First-principles data

Within ωB97M-V//r²SCAN+rVV10, Co(CO)3(NO) adsorbed on a full inhibitor layer of (dimethylamino)trimethylsilane (bound by SiMe3(NMe2) + H* → SiC3H9* + C2H7N; 0.7 per nm²) on methyl-functionalized amorphous SiO2 (model of SiOCH) with 2.8 Si-CH3/nm² and 1.4 OH/nm² (1.45 nm² supercell) (remark: not checked against measurements; its electronic state is in doubt; one patch of a glass that a learned potential made; the slab may have a lower form) is found to have an E_ads of the molecule (negative = bound) of -0.58 eV.
The reaction Mo(CO)6 → Mo(CO)5* + CO* at a full inhibitor layer of benzotriazole (bound by benzotriazole → C6H4N3* + ½ H2; 5.0 per nm²) on clean TiN(100) (1.78 nm² surface unit cell, gas-phase pressure of 10 Pa) was studied in transition-state theory on r²SCAN+rVV10 (remark: not checked against measurements; from a constrained structure, not a true saddle; the final products' energy is unknown; with estimated vibrations), where its log10(net TOF / s⁻¹) at 150 °C, without competing reactions equals -85.5, its log10(net TOF / s⁻¹) at 250 °C, without competing reactions equals -69.6 and its log10(net TOF / s⁻¹) at 350 °C, without competing reactions equals -58.7.
Within r²SCAN+rVV10, Mo(CO)6 adsorbed on Ge(100) (2×1) reconstructed surface with every dimer atom capped by one H (1.28 nm² supercell) is found to have an adsorption-induced change in cell dipole moment, positive with the positive end outward of 0.00 e Å, a zero-point energy correction to the adsorption energy of 0.01 eV and an adsorption entropy ΔS_ads at 250 °C and 1 bar, harmonic approximation of -166 J/(mol K).
The reaction NiCp2 → NiC10H10* (in which the surface's Si-Si bond parts; NiCp2 = bis(cyclopentadienyl)nickel) on Si(100) (2×1) reconstructed surface with every dimer atom capped by one H (1.18 nm² supercell) was studied in r²SCAN+rVV10 (remark: its electronic state is in doubt), where its C-Si distance at the transition state (a bond that the reaction forms, shorter of two) equals 2.10 Å, its C-Si distance at the transition state (a bond that the reaction forms, longer of two) equals 3.36 Å, its transition-state distance of the cleaved Si-Si bond equals 3.14 Å and its lower bound on ν_imag of the transition state equals 149 cm⁻¹.
The reaction O-H* + Hf(NMe2)4 → O-Hf(NMe2)3* + HNMe2 (Hf(NMe2)4 = tetrakis(dimethylamido)hafnium) at a full inhibitor layer of p-toluidine (bound by toluidine + OH* → C7H8N* + H2O; 4.2 per nm²) on OH-terminated amorphous HfO2 (6.7 OH nm⁻²) (1.19 nm² surface unit cell, gas-phase pressure of 10 Pa) was studied in transition-state theory on optB88-vdW//r²SCAN+rVV10 (remark: not checked against measurements; from a constrained structure, not a true saddle; one patch of a glass that a learned potential made; with estimated vibrations), where its log10 of the first-order rate constant for reaction of the adsorbed species, in s⁻¹, at 250 °C equals -47.9.
Within transition-state theory on r²SCAN+rVV10, the reaction [C4H9S]* + Ru(EtCp)2 → EtCp* + [C4H9S]Ru(EtCp) (Ru(EtCp)2 = bis(ethylcyclopentadienyl)ruthenium) at a full inhibitor layer of butanethiol (bound by BuSH → C4H9S* + H*; 2.5 per nm²), less one molecule per cell, on clean TiC(100) (1.21 nm² surface unit cell, gas-phase pressure of 10 Pa) (remark: not checked against measurements; no saddle was found; the products lie above the transition state; with estimated vibrations) is found to have a log10 of the reaction probability per impingement at T = 250 °C of -20.6.
Within transition-state theory on rev-vdW-DF2//r²SCAN+rVV10, the reaction Ru(tmm)(CO)3 → C7H5O3Ru* + H* (by C-H scission; Ru(tmm)(CO)3 = tricarbonyl(trimethylenemethane)ruthenium) at a full inhibitor layer of pyridine (bound by pyridine → C5H4N* + ½ H2; 4.2 per nm²) on clean platinum (111) surface (1.67 nm² surface unit cell, gas-phase pressure of 10 Pa) (remark: not checked against measurements; assumes that the H is carried off; the inhibitors move aside, over an unknown barrier; with estimated vibrations) is found to have a log10(net TOF / s⁻¹) at 150 °C, without competing reactions of -20.7, a log10(net TOF / s⁻¹) at 250 °C, without competing reactions of -17.1 and a log10(net TOF / s⁻¹) at 350 °C, without competing reactions of -14.6.
Within transition-state theory on rev-vdW-DF2//r²SCAN+rVV10, the reaction MoF6 → MoF4* + F* + F* at a full inhibitor layer of butanethiol (bound by BuSH → C4H9S* + ½ H2; 5.9 per nm²) on clean molybdenum (110) surface (1.54 nm² surface unit cell, gas-phase pressure of 10 Pa) (remark: not checked against measurements; each molecule is taken to wait as the bound ion; from a constrained structure, not a true saddle; the inhibitors move aside, over an unknown barrier; the top may be a constrained point on the way into the layer; with estimated vibrations) is found to have a decadic logarithm of the reverse reaction rate constant, k in s⁻¹, at 400 °C of 0.8.
The reaction C11H19O2* + H2 → Hthd + H* at a full inhibitor layer of 2,2,6,6-tetramethyl-3,5-heptanedione (enol) (bound by Hthd → C11H19O2* + ½ H2; 1.9 per nm²) on clean ruthenium (0001) surface (1.57 nm² surface unit cell, gas-phase pressure of 10 Pa) was studied in transition-state theory on r²SCAN+rVV10 (remark: this method missed its lab check on layers' densities and losses; a barrierless path may exist), where its Arrhenius activation energy of the reaction from the adsorbed state at 250 °C equals 0.42 eV, its log10 of the attempt frequency for reaction from the adsorbed state in s⁻¹ at 250 °C equals 11.7, its log10 of the first-order rate constant for reaction of the adsorbed species, in s⁻¹, at 250 °C equals 7.7, its decadic logarithm of the reverse reaction rate constant, k in s⁻¹, at 250 °C equals 6.4 and its log10 of the reaction probability per impingement at T = 250 °C equals -4.0.
Within transition-state theory on HSE06-D3(BJ)//r²SCAN+rVV10, the reaction N-H* + Ru(EtCp)2 → N-Ru(EtCp)* + EtCpH (Ru(EtCp)2 = bis(ethylcyclopentadienyl)ruthenium) at a full inhibitor layer of pinacolborane (bound by HBpin + H* → BC6H12O2* + H2; 1.7 per nm²), less one molecule per cell, on amorphous Si3N4 with 4.3 NH2 and 4.3 NH per nm² (1.16 nm² cell, gas at 10 Pa) (remark: not checked against measurements; its edge-sharing tetrahedra may be unusually reactive; one patch of a glass that a learned potential made; the slab has a lower form; with estimated vibrations) is found to have an Arrhenius activation energy of the reaction from the adsorbed state at 250 °C of 2.49 eV, a log10 of the first-order rate constant for reaction of the adsorbed species, in s⁻¹, at 250 °C of -11.1, a decadic logarithm of the reverse reaction rate constant, k in s⁻¹, at 250 °C of 10.5, an activation energy from the local Arrhenius slope for gaseous product desorption at 250 °C of 0.87 eV, a log10 of the first-order rate constant for desorption of the gaseous product in s⁻¹ at 250 °C of 10.0 and a log10 of the reaction probability per impingement at T = 250 °C of -19.0.
Within rev-vdW-DF2//r²SCAN+rVV10, the reaction O-H* + Ru(EtCp)2 → O-Ru(EtCp)* + EtCpH (Ru(EtCp)2 = bis(ethylcyclopentadienyl)ruthenium) at a full inhibitor layer of aniline (bound by aniline + OH* → C6H6N* + H2O; 4.9 per nm²), less one molecule per cell, on ZnO(0001) (wurtzite, hydroxylated, bridging OH 5.6/nm²) (1.44 nm² supercell) (remark: not checked against measurements; from a constrained structure, not a true saddle; the polar slab has an unscreened field) is found to have an E_TS relative to the separated reactants of 5.15 eV, a reaction barrier from the adsorbed state of 5.74 eV and a shift of the transition-state energy by the inhibitor, inhibited less uninhibited surface, each at its best site of 4.14 eV.
Within transition-state theory on rev-vdW-DF2//r²SCAN+rVV10, the reaction C6H5S* + H2O → PhSH + OH* at a full inhibitor layer of benzenethiol (bound by PhSH → C6H5S* + ½ H2; 2.0 per nm²) on bare W(110) (1.48 nm² cell, gas at 10 Pa) (remark: r2SCAN+rVV10 missed its lab check on layers' densities and losses) is found to have an Arrhenius activation energy of the reaction from the adsorbed state at 250 °C of 0.83 eV, a log10 of the first-order rate constant for reaction of the adsorbed species, in s⁻¹, at 250 °C of 3.3, a decadic logarithm of the reverse reaction rate constant, k in s⁻¹, at 250 °C of 11.9, an activation energy from the local Arrhenius slope for gaseous product desorption at 250 °C of 2.81 eV, a log10 of the first-order rate constant for desorption of the gaseous product in s⁻¹ at 250 °C of -7.2 and a log10 of the reaction probability per impingement at T = 250 °C of -28.8.
Within r²SCAN+rVV10, the reaction Si-H* + Hf(NEtMe)4 → Si-NEtMe* + HfH(NEtMe)3 (Hf(NEtMe)4 = tetrakis(ethylmethylamido)hafnium) on H-terminated Si0.5Ge0.5(100)-(2×1) (one H per dimer atom) (1.22 nm² supercell) (remark: this method missed its lab check on barriers; a lower path may exist; crowded by its periodic images; one random arrangement of the alloy) is found to have a reaction barrier from the adsorbed state of 0.89 eV and an E_TS relative to the separated reactants of 0.05 eV.
Within transition-state theory on ωB97M-V//r²SCAN+rVV10, the reaction O-H* + Zr(NMe2)4 → O-Zr(NMe2)3* + HNMe2 (Zr(NMe2)4 = tetrakis(dimethylamido)zirconium) at a full inhibitor layer of aniline (bound by aniline + OH* → C6H6N* + H2O; 2.3 per nm²), less one molecule per cell, on hydroxylated monoclinic ZrO2(-111), with 4.5 bridging OH per nm² (1.33 nm² cell, gas at 10 Pa) (remark: not checked against measurements; other bonds change too; with estimated vibrations) is found to have an Arrhenius activation energy of the reaction from the adsorbed state at 250 °C of 0.08 eV, a log10 of the first-order rate constant for reaction of the adsorbed species, in s⁻¹, at 250 °C of 12.3, a decadic logarithm of the reverse reaction rate constant, k in s⁻¹, at 250 °C of 11.4 and a log10 of the reaction probability per impingement at T = 250 °C of 0.0.
MoCl5 adsorbed on a full inhibitor layer of 1,2-ethanedithiol (bound by ethanedithiol + OH* → C2H5S2* + H2O; 2.7 per nm²) on OH-terminated amorphous Al2O3 (7.2 OH nm⁻²) (1.11 nm² supercell) was studied in transition-state theory on r²SCAN+rVV10 (remark: not checked against measurements; one patch of a glass that a learned potential made; the reference layer relaxed to a lower form; the slab has a lower form; with estimated vibrations), where its Arrhenius activation energy of molecular desorption at 400 °C equals 1.23 eV, its log10 of the desorption prefactor of the molecularly adsorbed species in s⁻¹ at 400 °C equals 18.2, its lg(k_des/s⁻¹), molecular desorption, T = 250 °C equals 6.3, its lg(k_des/s⁻¹), molecular desorption, T = 400 °C equals 9.0 and its lg(k_des/s⁻¹), molecular desorption, T = 550 °C equals 10.6.
Within rev-vdW-DF2//r²SCAN+rVV10, the reaction [C2H5O]* + MoO2Cl2 → Cl* + [C2H5O]MoO2Cl at a full inhibitor layer of ethanol (bound by EtOH + OH* → C2H5O* + H2O; 3.4 per nm²), less one molecule per cell, on amorphous MoO3 surface bearing 4.1 OH groups per square nanometer, a model of the native oxide on Mo metal (1.46 nm² supercell) (remark: not checked against measurements; from a constrained structure, not a true saddle; one patch of a glass that a learned potential made; the constraint may raise the top; the products lie above the transition state) is found to have an E_TS relative to the separated reactants of -0.13 eV.
Within transition-state theory on rev-vdW-DF2//r²SCAN+rVV10, the reaction O-H* + Mo(NtBu)2(NMe2)2 → O-Mo(NtBu)(NHtBu)(NMe2)2* (Mo(NtBu)2(NMe2)2 = bis(tert-butylimido)bis(dimethylamido)molybdenum) on model ruthenium native oxide, disordered RuO2 on Ru(0001), OH density 3.8 per nm² (1.57 nm² surface unit cell, gas-phase pressure of 10 Pa) (remark: this method missed its lab check on sticking probabilities; a structure isn't fully relaxed; includes a change of the surface's moments; its electronic state is in doubt; one patch of a glass that a learned potential made; with estimated vibrations) is found to have a log10 of the first-order rate constant for reaction of the adsorbed species, in s⁻¹, at 250 °C of 5.1.
The reaction Si-[C3H9Si]* + Hf(NMe2)4 → Si-Hf(NMe2)3* + [C3H9Si]NMe2* (Hf(NMe2)4 = tetrakis(dimethylamido)hafnium) at a full inhibitor layer of (dimethylamino)trimethylsilane (bound by SiMe3(NMe2) → SiC3H9* + C2H6N*; 1.3 per nm²) on bare TiSi2 (C54) (001) (1.57 nm² surface unit cell, gas-phase pressure of 10 Pa) was studied in transition-state theory on rev-vdW-DF2//r²SCAN+rVV10 (remark: not checked against measurements; the slab has a lower form; with estimated vibrations), where its log10(net TOF / s⁻¹) at 150 °C, without competing reactions equals -23.3, its log10(net TOF / s⁻¹) at 250 °C, without competing reactions equals -20.2 and its log10(net TOF / s⁻¹) at 350 °C, without competing reactions equals -18.4.
Within transition-state theory on HSE06-D3(BJ)//r²SCAN+rVV10, tricarbonyl(2,3-dimethylbutadiene)ruthenium adsorbed on a-Si2N2O with NH2, OH and NH surface densities of 1.7, 3.4 and 3.4 nm⁻² (1.18 nm² supercell) (remark: not checked against measurements; one patch of a glass that a learned potential made; the slab has a lower form) is found to have an Arrhenius activation energy of molecular desorption at 250 °C of 0.77 eV, a lg(k_des/s⁻¹), molecular desorption, T = 150 °C of 9.5, a lg(k_des/s⁻¹), molecular desorption, T = 250 °C of 11.3 and a lg(k_des/s⁻¹), molecular desorption, T = 350 °C of 12.5.
The reaction Si(nPr)(OMe)3 → Si(nPr)(OMe)2* + OMe* (Si(nPr)(OMe)3 = trimethoxy(propyl)silane) on wz-CoO(0001) with 5.7 bridging OH nm⁻², as a model of the native oxide on cobalt (1.40 nm² supercell) was studied in HSE06-D3(BJ)//r²SCAN+rVV10 (remark: r2SCAN+rVV10 missed its lab check on barriers; a higher saddle may lie on the way; a lower path may exist), where its E_TS relative to the separated reactants equals -0.67 eV.
Within r²SCAN+rVV10, the reaction [C4H9S]* + HfCl4 → Cl* + [C4H9S]HfCl3 at a full inhibitor layer of butanethiol (bound by BuSH → C4H9S* + ½ H2; 5.7 per nm²) on bare Ir(111) (1.59 nm² cell) (remark: not checked against measurements; the top may be a constrained point on the way into the layer) is found to have an E_TS relative to the separated reactants of 2.40 eV.
Within rev-vdW-DF2//r²SCAN+rVV10, the reaction Mo(CO)6 → Mo(CO)5* + CO* on Co(0001), with a full layer of H in fcc hollows (0.84 nm² cell) (remark: r2SCAN+rVV10 missed its lab check on barriers) is found to have a reaction barrier from the adsorbed state of 1.30 eV and an E_TS relative to the separated reactants of 0.95 eV.
Within r²SCAN+rVV10, the reaction Ru(tmm)(CO)3 → C7H5O3Ru* + H* (by C-H scission; Ru(tmm)(CO)3 = tricarbonyl(trimethylenemethane)ruthenium) at a full inhibitor layer of (dimethylamino)trimethylsilane (bound by SiMe3(NMe2) → SiC5H14N* + ½ H2; 2.0 per nm²) on clean rhodium (111) surface (0.99 nm² supercell) (remark: r2SCAN+rVV10's magnetism here may be an artefact) is found to have a Bader partial charge on the reacting Rh atom in the transition-state structure of 0.08 e, a Bader partial charge on the reacting C atom in the transition-state structure of -0.19 e and a Bader partial charge on the reacting H atom in the transition-state structure of -0.01 e.
Within transition-state theory on HSE06-D3(BJ)//r²SCAN+rVV10, H2 adsorbed on amorphous Ta2O5 surface with an OH density of 4.7 nm⁻² and chemisorbed O-MoH(C5H5)2* formed when MoCp2H2 reacts at O-H* and releases H2 (1.27 nm² surface unit cell, gas-phase pressure of 10 Pa) (remark: not checked against measurements; one patch of a glass that a learned potential made; the precursor's own reaction is doubtful; the slab has a lower form) is found to have a log10 of the equilibrium fractional coverage by the intact molecule at 250 °C, ignoring reactions of -7.5.
Within transition-state theory on r²SCAN+rVV10, the reaction Hf(NMe2)4 → C8H23HfN4* + H* (by C-H scission, on the surface's metal atoms; Hf(NMe2)4 = tetrakis(dimethylamido)hafnium) at a full inhibitor layer of aniline (bound by aniline → C6H6N* + ½ H2; 3.9 per nm²) on clean c-TaN(100), distorted (1.54 nm² surface unit cell, gas-phase pressure of 10 Pa) (remark: not checked against measurements; a product has no bond to the surface, and might desorb; from a constrained structure, not a true saddle; its electronic state is in doubt; the ideal slab's distortion is peculiar to this cell; with estimated vibrations) is found to have a decadic logarithm of the reverse reaction rate constant, k in s⁻¹, at 250 °C of -6.3.
Bis(ethylcyclopentadienyl)ruthenium adsorbed on clean NiAl(110) (0.92 nm² surface unit cell, gas-phase pressure of 10 Pa) was studied in transition-state theory on r²SCAN+rVV10 (remark: not checked against measurements; crowded by its periodic images), where its log10 of the equilibrium fractional coverage by the intact molecule at 250 °C, ignoring reactions equals -4.6.
Within transition-state theory on r²SCAN+rVV10, the reaction [C4H11O3Si]H* + Ru(EtCp)2 → [C4H11O3Si]Ru(EtCp)* + EtCpH (Ru(EtCp)2 = bis(ethylcyclopentadienyl)ruthenium) at a full inhibitor layer of butyltrihydroxysilane (bound by Si(nBu)(OH)3 → SiC4H11O3* + ½ H2; 5.4 per nm²) on bare Cu(111) (1.48 nm² cell, gas at 10 Pa) (remark: not checked against measurements; from a constrained structure, not a true saddle; the final products' energy is unknown; the reference layer relaxed to a lower form; with estimated vibrations) is found to have a log10(net TOF / s⁻¹) at 150 °C, without competing reactions of -76.7, a log10(net TOF / s⁻¹) at 250 °C, without competing reactions of -62.2 and a log10(net TOF / s⁻¹) at 350 °C, without competing reactions of -52.3.